CCSD(T) with measured sublimation enthalpies run on reaction Pt(CH3)2(CO)2(g) + 1/3 H2(g) → Pt(s) + 1/3 C2H4(g) + 2 CO(g) + 4/3 CH4(g) finished: reaction enthalpy at 298 K = -0.73 eV
TASK on r2SCAN geometries run on ZnTe (F-43m) with N replacing 3.12% of the Te atoms (5.6×10²⁰ cm⁻³), ordered doping with neutral centers, lattice parameters constrained to undoped r2SCAN+rVV10 values, excluding spin-orbit coupling (remark: the same calculation in HSE06 missed its lab check) finished: computed band-gap change ΔE_g for jellium hole doping of the pure host to the same carrier concentration = 0.012 eV, increase in the optical gap ΔE_g,opt (undoped host, equal hole density in jellium) = 0.293 eV, m*_h,opt of the undoped host at matched carrier density with jellium compensation = 0.520 m_e, bare plasma energy of the undoped host with the same number of holes in jellium = 1.21 eV